cubic Fe$_{3}$V [Pm$\bar{3}$m, cubic] / PBEsol+DMFT / largest lasting moment of a d shell in the paramagnet 0.645 μB / largest instantaneous moment of a d shell 1.885 μB / mass enhancement of the quasiparticles 1.875
rhombohedral MnCa$_{2}$Cl$_{6}$ [R$\bar{3}$, rhombohedral] / PBEsol+DMFT / largest lasting moment of a d shell in the paramagnet 4.875 μB / largest instantaneous moment of a d shell 4.887 μB
tetragonal VNb$_{2}$Si$_{2}$ [P4/mbm, tetragonal] / PBEsol+DMFT / largest lasting moment of a d shell in the paramagnet 0.455 μB / largest instantaneous moment of a d shell 1.917 μB / mass enhancement of the quasiparticles 1.300
orthorhombic CuBa$_{2}$O$_{3}$ [Immm, orthorhombic], uniaxially strained by +2.4% along [010], zero transverse strain / PBEsol+DMFT / largest lasting moment of a d shell in the paramagnet 0.046 μB / largest instantaneous moment of a d shell 0.668 μB / mass enhancement of the quasiparticles 1.150